Formula, System, Functional, Remark, Result
missing O atom near the interface of a SiO2 film on Si(110), "2.6 Å into the amorphous SiO2 from interface 1, total charge 0, reaction: Si-Si + a free H atom → Si• + H-Si, or a bridge of H", HISS, one path at one site in one model; not checked against measurements, forward barrier height 1.79 eV; backward barrier 2.99 eV; energy change of the reaction (products minus reactants) -1.20 eV
a Si dangling bond (backed by three O) near the interface of SiO2 on Si0.75Ge0.25(001) strained to Si, "3.6 Å into the amorphous SiO2 from interface 2, total charge 0, reaction: Si-H + NH3 → Si-NH2 + H2", HISS, one path at one site in one model; an end point may not be fully relaxed; the reactants have a lower arrangement; not checked against measurements, forward barrier height 1.57 eV
an O vacancy near the interface of monoclinic HfO2(001) on amorphous SiO2, "0.6 Å into the amorphous SiO2 from interface 1, total charge +2, reaction: H in the O vacancy + H on a nearby anion → the vacancy + H2", r2SCAN meta-GGA, one path at one site in one model; not checked against measurements, forward barrier height 0.58 eV; backward barrier 1.34 eV; energy change of the reaction (products minus reactants) -0.76 eV
"near-interface trivalent germanium (two Ge back bonds, one O back bond), GeO2 on Ge(001)", "0.9 Å into the Ge from interface 1, total charge -1, reaction: Ge-H → bare Ge + H in a nearby bond", r2SCAN meta-GGA, "one path at one site in one model; more than one step, with one saddle converged; a carrier stays in the bands, so the reacting atoms have another charge; not checked against measurements", forward barrier height 1.92 eV; backward barrier 0.67 eV
an As dangling bond (backed by two Ga and one As) near the interface of Al2O3 on As-terminated GaAs(001), "1.6 Å into the GaAs from interface 2, the lower As-terminated (001) face of GaAs against Al2O3, total charge 0, reaction: As• + NH3 → As-NH2 + H", r2SCAN meta-GGA, "one path at one site in one model; the released atom ends up bonded, not free; an end point may not be fully relaxed; the bonds that change differ from those named; more than one step, with one saddle converged; the path dips below its start; the reactants have a lower arrangement; not checked against measurements", forward barrier height 0.41 eV